{"formula": "amorphous HfO2 with 6.7 OH per nm²", "case": "AsH3 adsorbed, 1.19 nm² cell", "xc": "r²SCAN+rVV10", "remark": "one patch of a glass that a learned potential made", "shortest As–Hf distance between the molecule and the surface (As in the molecule, Hf in the surface) [Å]": 3.15, "net molecular charge in the adsorbed state (Bader partitioning) [e]": 0.04}